Simulation summary

[DFT-r2SCAN] SrCaCu2Ga2 [P-3m1, no. 164]: modulus of rigidity (G) = 18.6 GPa, Young's modulus of elasticity = 49.7 GPa, Poisson ratio = 0.34, crystal density = 4.96 g/cm^3, bulk modulus under hydrostatic loading = 44.8 GPa, universal anisotropy index A^U = 1.3
[DFT-r2SCAN] Rb(O2)2 [Cmce]: O magnetic moment = 0.46 μB
[DFT-r2SCAN] Hf4GaC2Se [P-6m2, no. 187]: volume per atom = 16.1 Å³/atom
[DFT-r2SCAN] La4Ir2Pd [C2/m, no. 12]: ħω_p = 3.40 eV, r.m.s. Fermi speed = 4.02 ×10⁵ m/s, λ × ρ_0 = 17.8 ×10⁻¹⁶ Ω m², lowest free-carrier plasma energy = 3.10 eV, maximum plasma frequency = 3.78 eV, ρ_0λ along the best axis = 14.3 ×10⁻¹⁶ Ω m²